First-principles data

Crystal & Space group & System & Method & Remark & Formation energy per atom [eV per atom] & measured \\
\hline
Ni2SnSb & P-6m2 & - & r²SCAN+rVV10 & - & -0.3 & - \\
NaMnCl3 & R-3 & - & SevenNet-0 (machine-learned potential) & - & -1.5 & formation enthalpy -214.5 kcal/mol (298 K, solution calorimetry) \\
LaAgPb & P6_3mc & - & SOGGA & doubtful: it includes the strain energy of another functional's geometry & -0.5 & - \\
TiVMoPt & F-43m & - & PET-MAD-S 1.6 (machine-learned potential) & - & -0.5 & - \\
WPt2Ni2 & C2/m & - & SevenNet-0 (machine-learned potential) & doubtful: it relaxed to a cell whose proportions differ from the given one's by over 8% & -0.3 & - \\
PtNb2S4Se2 & C2/m & sheet, 1 layer & r²SCAN+D3(BJ) & - & -0.9 & - \\
CuAgBiO3 & Pc & - & PBEsol & - & -0.7 & - \\
PbSnSSe & P2_1/m & - & LDA & doubtful: it includes the strain energy of another functional's geometry & -0.5 & - \\
AgNCO & P2_1/m & freestanding sheet, 1-layer & vdW-DF-C09 & doubtful: it includes the strain energy of another functional's geometry & 0.0 & - \\
Cs2NbSeCl5 & I4mm & - & HSE06 & - & -1.7 & - \\
CuSn4 & P4/nbm & - & MS0 & doubtful: it includes the strain energy of another functional's geometry & 0.0 & - \\
Cu4CdHgSi2O8 & Pm & - & r2SCAN & - & -1.4 & - \\